formula	space group	case	theory	remark	result	expt.
Sc2Hf3C4N	R3m	-	MACE-MPA-0 (machine-learned potential)	-	shear modulus (Hill average) 147.9 GPa; Young's modulus (Hill average) 361.2 GPa; elastic constant C11 423.7 GPa; elastic constant C12 112.8 GPa; elastic constant C13 116.7 GPa; elastic constant C33 405.5 GPa	-
HfTiS4 (hafnium titanium sulfide)	P-3m1	-1.2% uniaxial deformation along [0001]	optB88-vdW	-	energy relative to the unstrained cell 0.475 meV/atom; uniaxial stress, positive in tension -0.583 GPa	-
GaBP2	P3m1	+2% uniaxial deformation along [0001]	PET-MAD-S 1.6 (machine-learned potential)	without LO-TO splitting	highest zone-center phonon frequency 687 cm⁻¹	-
CdMg3S2Se2	P3m1	-	DFT (PBEsol)	-	formation energy -1.12 eV per atom	-
cubic WO3	-	(001) plane strained biaxially by +0.5%	PET-OMAD-S (machine-learned potential)	-	energy relative to the unstrained cell 1.381 meV/atom; mean in-plane stress, positive in tension 3.162 GPa	-
Pd2HgAg	C2/m	+1% biaxial strain in the (010) plane	DFT (PBEsol)	-	volume 16.4 Å³ per atom	-
MgAl2S2Se2	R-3m	-	DFT-LDA	doubtful: it includes the strain energy of another functional's geometry	formation energy -1.14 eV per atom	-
Ga2PSb	P-4m2	+1.5% biaxial strain in (001), no Poisson relaxation	PET-MAD-S 1.6 (machine-learned potential)	-	lowest optical phonon at the zone centre (negative if imaginary) 80.68 cm⁻¹	-
LiAgH2	Pmn21	-	SevenNet-0 (machine-learned potential)	-	lowest optical phonon at the zone centre (negative if imaginary) -39.04 cm⁻¹	-
KTlBr2 (potassium thallium bromide)	P-3m1	-	DFT-LDA	-	mean electron effective mass 0.34 electron masses	-
WNbSiGe	Pmm2	-	DFT-LDA	doubtful: it includes the strain energy of another functional's geometry	formation energy -0.16 eV per atom	-
orthorhombic ZnSiN2	Pna21	-	PET-MAD-S 1.6 (machine-learned potential)	-	volume 10.3 Å³ per atom	-
RhSe2 (rhodium selenide)	P-3m1	-	PBE+D3(BJ)	-	density of states within about 0.2 eV of the Fermi level 0.604 states/eV per atom; mean Fermi velocity 5.297 10⁵ m/s; energy relative to the pyrite structure 56.73 meV/atom	-
GeSiAs2Cl2	C2	-	PBE+D3(BJ)	-	formation energy -0.15 eV per atom	-
wurtzite SiGe	P63mc	-	r2SCAN+rVV10	-	volume 21.3 Å³ per atom	-
TiSiO4	Cmmm	(001) plane strained biaxially by +1%	DFT (PBE)	-	volume 9.5 Å³ per atom	-
Ti4CN3	R-3m	(0001) plane strained biaxially by +1.5%	GFN1-xTB (tight binding)	-	volume 9.5 Å³ per atom	-
Ga2O3 (gallium oxide)	P-3m1	-	DFT (PBE)	-	formation energy -1.69 eV per atom	Ga2O3 (C2/m): formation enthalpy -1080 kJ/mol
wurtzite ZnTe	P63mc	-3% uniaxial strain along [0001], other dimensions held	DFT (PBEsol)	-	mean distance to the nearest neighbour 2.590 Å; shortest distance from Zn to its first shell of neighbours 2.590 Å; longest distance from Zn to its first shell of neighbours 2.604 Å	-
ScTaN2 (scandium tantalum nitride)	P63/mmc	+2.25% shear deformation between [11-20] and [0001]	revTPSS	-	density of states within about 0.2 eV of the Fermi level 0.015 states/eV per atom	-
HfZrN	Cmmm	-2.4% biaxial strain in the (100) plane	DFT (PBEsol)	-	longest distance from N to its first shell of neighbours 2.232 Å; strain normal to the (100) plane 1.411 %	-
Sr2TiFeO6 (strontium titanium iron oxide)	Fm-3m	uniaxial [110] strain of +3%, laterally clamped	SCAN	-	calculated band gap 0.00 eV	-
In6Se5S	-	2D form, biaxial strain ε_∥ = +1%	DFT (PBE)	-	mean electron effective mass 0.19 electron masses	-
epsilon-FeSi	-	-	DFT (PBE)	-	formation energy -0.48 eV per atom	formation enthalpy -78.8 kJ/mol (298.15 K)
Zn6CN2Te	Pmn21	-	PET-MAD-S 1.6 (machine-learned potential)	-	volume 18.3 Å³ per atom	-
MgCaZnO3 (magnesium calcium zinc oxide)	P3m1	-	DFT (PBEsol)	-	density 3.629 g/cm³; mean distance to the nearest neighbour 2.001 Å; lattice constant a 3.360 Å; lattice constant c 8.320 Å; mean distance from the Ca site to its 4 nearest neighbours 2.167 Å	-
Ca2Br3Cl	Pm	+1.2% uniaxial deformation along [001]	revTPSS	-	mean electron effective mass 0.76 electron masses	-
CuGaAsCl	I212121	at p = 2 GPa	PBE+D3(BJ)	-	mean electron effective mass 0.09 electron masses	-
LaSnAlTiO6	F-43m	uniaxial [001] strain of -3.6%, laterally clamped	DFT (PBEsol)	-	calculated band gap 1.63 eV	-
GaTa	Cmmm	-	DFT (PBEsol)	-	density of states within about 0.2 eV of the Fermi level 0.389 states/eV per atom; mean Fermi velocity 5.719 10⁵ m/s	-
TiSi3O8	P-6m2	P-6m2 ordered phase, 50% dissimilar pairs	DFT (PBE)	doubtful: it includes the strain energy of another functional's geometry	formation energy -2.77 eV per atom	-
AlB2As3	P3m1	-	SevenNet-l3i5 (machine-learned potential)	-	shear modulus (Hill average) 39.43 GPa; Young's modulus (Hill average) 99.59 GPa; elastic constant C11 113.3 GPa; elastic constant C12 24.06 GPa; elastic constant C13 47.46 GPa; elastic constant C33 201.0 GPa	-